[DFT-PBEsol] FeNbSi (space group Pnma, No. 62): crystal density = 7.44 g/cc, density of states at the Fermi level = 0.84 per eV per atom
[DFT-r2SCAN] WB6 (space group Pmmm): crystal density = 7.29 g/cc, decomposition energy (negative if stable) = 274 meV atom⁻¹, atomisation energy per atom = 6.35 eV per atom, density of states at the Fermi level = 0.11 per eV per atom
[r2SCAN+U] IrNiO₆Sr (space group P3̄1c, No. 163): crystal density = 6.13 g/cc, decomposition energy (negative if stable) = 54 meV atom⁻¹
[DFT-r2SCAN] TiW (space group Pm3̄m, No. 221): crystal density = 12.14 g/cc, atomisation energy per atom = 6.19 eV per atom, density of states at the Fermi level = 1.713 per eV per atom
[DFT-r2SCAN] SiB12C2 (space group Cm): crystal density = 2.65 g/cc, decomposition energy (negative if stable) = 22 meV atom⁻¹, atomisation energy per atom = 6.35 eV per atom
[r2SCAN+rVV10] As₂S₃ (space group R3c, No. 161), ISPIN = 1: crystal density = 3.17 g/cc, atomisation energy per atom = 3.22 eV per atom [experimental value: As2S3 (orpiment, P21/c): density 3.49 g/cm³ (from X-ray cell); As2S3 (phase not stated): cohesive energy 3.32 eV per atom (heats of formation)]
[DFT-r2SCAN] AgMoSi₂ (space group C2/m, No. 12): crystal density = 7.33 g/cc, decomposition energy (negative if stable) = 159 meV atom⁻¹, atomisation energy per atom = 4.65 eV per atom, density of states at the Fermi level = 0.29 per eV per atom
[r2SCAN+U+rVV10] CaCu₂O₃ (space group Cmmm, No. 65): crystal density = 5.09 g/cc, decomposition energy (negative if stable) = 50 meV atom⁻¹